At the DFT-HSE06 level, orthorhombic Cs5U2S4ICl8 in Immm, #71 shows a calculated minimum direct band gap of 2.89 eV.

At the DFT-HSE06 level, Sr3B2Se6 in C2/c shows a calculated minimum direct band gap of 2.73 eV and a calculated band gap including spin-orbit coupling of 2.70 eV.